| Crystal | Symmetry | Method | Result | lab value |
|---|---|---|---|---|
| MgCdO2 | Fd-3m | DFT-r2SCAN | ρ_calc 6.26 g/cc; formation energy with respect to competing phases 61 meV per atom; E_coh per atom 4.17 eV atom⁻¹ | - |
| ScNiGe | Pnma | r2SCAN+rVV10 | ρ_calc 6.40 g/cc; formation energy with respect to competing phases -64 meV per atom; E_coh per atom 5.26 eV atom⁻¹; density of states at the Fermi level 0.43 per eV per atom | - |
| Tl2Te2Se | Pnma | DFT-r2SCAN | ρ_calc 7.27 g/cc; formation energy with respect to competing phases 25 meV per atom; E_coh per atom 2.49 eV atom⁻¹ | - |
| CdAs | Pbca | r2SCAN+rVV10 | ρ_calc 6.61 g/cc; formation energy with respect to competing phases -2 meV per atom; E_coh per atom 2.34 eV atom⁻¹ | density 6.63 g/cm³ (orthorhombic) |
| orthorhombic CsK2AuO2 | Pnnm | DFT-r2SCAN | ρ_calc 4.96 g/cc; formation energy with respect to competing phases 11 meV per atom; E_coh per atom 3.07 eV atom⁻¹ | - |
| tetragonal TiSe | I41md | DFT-r2SCAN | ρ_calc 6.17 g/cc; E_coh per atom 4.88 eV atom⁻¹; density of states at the Fermi level 0.074 per eV per atom | - |
| tetragonal Pd2TiTe2 | I-42d | DFT-PBEsol | ρ_calc 7.53 g/cc | - |
| triclinic Ge2SiH | P-1 | r2SCAN+rVV10 | ρ_calc 4.02 g/cc; E_coh per atom 3.79 eV atom⁻¹ | - |